{"formula": "hexagonal RhCo", "sg": "P63/mmc", "xc": "MACE-MPA-0 (machine-learned potential)", "VRH shear modulus G [GPa]": 114.4, "VRH Young's modulus [GPa]": 293.1, "C11 [GPa]": 413.8, "C12 [GPa]": 168.2, "C13 [GPa]": 115.0, "C33 [GPa]": 391.5}